DFT results

cubic Co$_{2}$GaGe in Fm$\bar{3}$m, +2.25% uniaxial strain along [111], other dimensions held
functional: SCAN+rVV10
net spin moment: 0.37 μ_B/atom

orthorhombic Zr$_{3}$SiN in Cmcm
functional: HSE06
formation energy: -1.30 eV per atom